Calculated properties

r2SCAN+rVV10 predicts that C₄H₆O₄Zn (P2₁/c, #14) has a Vzz at the Zn nucleus of 2.02 ×10²¹ V/m², a η of the EFG at Zn of 0.78, an abs(CQ) for Zn of 5.95 MHz and a position of the highest-frequency peak in the zinc NQR spectrum of 1.63 MHz.